Within r2SCAN+rVV10, C16H8Se3 [#19] is found to have a calculated E_g (direct) of 2.887 eV. Within PBEsol, Ga8N7Sb [#121] is found to have a volume per atom of 13.0 A^3/atom. Cr7S8 [C2/m] was studied in v2-sregTM (remark: not the ground state), where its total magnetic moment per atom equals 1.21 Bohr magnetons per atom. Within PBEsol, Hf3Co8Au [#160] is found to have a near-Fermi-level density of states (DOS, window half-width ≈ 0.4 eV) of 1.302 states/eV per atom, a spin polarization around the Fermi energy of -39.69 % and a maximum spin magnetic moment on a single atom of 0.919 μB. Within MS-PBEl, orthorhombic CrB (sheared by +3% between the [001] and [010] axes) is found to have a near-Fermi-level density of states (DOS, window half-width ≈ 0.2 eV) of 0.597 states/eV per atom, a Fermi velocity averaged over the Fermi surface of 3.617 10⁵ m/s, an E_strained − E_unstrained of 5.308 meV atom⁻¹ and a shear stress component of 6.867 GPa. Within HSE06, ZrIrZn5 [#123] is found to have a calculated band-gap energy of 0.00 eV. Y4AsSb2Se [#74] (Imma ordering, 62% unlike pairs) was studied in LDA, where its calculated band-gap energy equals 0.00 eV. Within HSE06, Hf4CN2 [#1] (P1 ordering, 75% unlike pairs) is found to have a near-Fermi-level density of states (DOS, window half-width ≈ 0.4 eV) of 0.233 states/eV per atom. Within SevenNet-l3i5 (machine-learned potential), PtNi4 [#139] is found to have a VRH shear modulus G of 77.59 GPa, a Hill Young's modulus E_H of 209.3 GPa, a c11 of 363.2 GPa, a c12 of 152.3 GPa, a c13 of 203.5 GPa and a c33 of 252.1 GPa. Within mBJ, Cd4SnSe5 [#82] (with the lattice vectors of Cd4ZnSe5) (remark: doubtful) is found to have a hole effective mass (harmonic mean over directions) of 5.385 m0. Cd3Be2Se4Te [R3m] was studied in r²SCAN, where its volume per atom equals 25.2 A^3/atom. Within LDA, Ca8Rh [Fm-3m] is found to have a VRH shear modulus G of 10.83 GPa, a Hill Young's modulus E_H of 28.32 GPa, a c11 of 32.54 GPa, a c12 of 20.49 GPa, a c44 of 16.03 GPa and a Poisson's ratio ν_H in the Hill approximation of 0.307. Sc2TiBiO6 [#146] was studied in MACE-MPA-0 (machine-learned potential), where its VRH shear modulus G equals 49.35 GPa, its Hill Young's modulus E_H equals 132.1 GPa, its c11 equals 225.7 GPa, its c12 equals 124.4 GPa, its c13 equals 91.31 GPa and its c33 equals 181.3 GPa. Within r²SCAN, Mg2PbCl6 [#162] ((0001) plane strained biaxially by +1.5%) (remark: doubtful) is found to have a hole effective mass (harmonic mean over directions) of 1.147 m0. Cu2InGaS4 [#121] was studied in PBE0, where its calculated band-gap energy equals 2.11 eV. Within r²SCAN, Sb4SSe5 [#12] is found to have a heat of formation of -0.21 eV/atom.